DFT results

[r²SCAN+D3(BJ)] GaSb3S3Te3 [Pm], -1% uniaxial strain along [010]: volume = 27 A^3/atom
[r2SCAN] RhIrCr₄Si₂ [P-4m2] (remark: doubtful): volume = 13 A^3/atom
[PBEsol] AlSc₃Cu₂O₈ [R-3m]: volume = 11 A^3/atom
[PET-OMAD-S (machine-learned potential)] Ti₂BiNaO₆ [R3]: volume = 12 A^3/atom